Q: What does r2SCAN+rVV10 give for a free-standing (111) film of 5 cation layers cut from polar orthorhombic (Pca21) HfO2 (polar axis c, bare) (remark: not checked against measurements; the k-mesh can miss a band edge)?
A: The electron affinity of the P+ face measured from the bulk E<sub>C</sub> is 1.31 eV and the electron affinity χ of the negatively poled surface, referenced to the bulk conduction band minimum is 3.54 eV.